Hf2PdSi2 (hafnium palladium silicide) [Immm] by r2SCAN+D3(BJ) → average DOS within approximately ±0.2 eV of the Fermi level 0.484 states/eV per atom
W3Si4 (tungsten silicide) [I4/mmm] by TM → average DOS within approximately ±0.2 eV of the Fermi level 0.162 states/eV per atom
Li2VI3F [Immm] by PBEsol+SOC → average DOS within approximately ±0.2 eV of the Fermi level 0.373 states/eV per atom, maximum local spin moment 2.605 μ_B, maximum magnitude of the site-projected orbital moment 0.028 μ_B
GaVO4 (gallium vanadium oxide) [Cmcm] by r2SCAN0 → calculated band-gap energy 5.77 eV
K2H2S [C2/c] by LDA → volume 18.5 Å^3/atom
TaNb2W2V [Cmmm] by HSE06 → volume 16.3 Å^3/atom
Ni-Cu-Ga compound Ni2CuGa [P4/mmm] by HSE06 → min. optical phonon freq. at Γ (imag. as negative) 147.5 cm⁻¹
Ta-W-Ru compound Ta2W2Ru [C2/m] by PBEsol → volume 15.9 Å^3/atom
NbNi2Ag [P4/mmm] by PBEsol (remark: without LO-TO splitting) → highest phonon wavenumber at q = 0 (without LO–TO splitting) 240 cm⁻¹
MgCd5S2Te4 [P3m1], pressurized to 3 GPa by PET-OMAD-S (machine-learned potential) (remark: without LO-TO splitting) → highest phonon wavenumber at q = 0 (without LO–TO splitting) 378 cm⁻¹
Ti-Zn-Sn compound Ti6ZnSn [Pm-3] by HSE06 → Poisson's ratio νH in the Hill approximation 0.263, longitudinal acoustic velocity (polycrystalline average) 6.083 km/s, polycrystalline shear wave velocity 3.447 km/s, Debye temperature ΘD from the average sound velocity 444.4 K
Pb3Zn2S3Te2 [R3m] by MACE-MPA-0 (machine-learned potential) → volume 26.8 Å^3/atom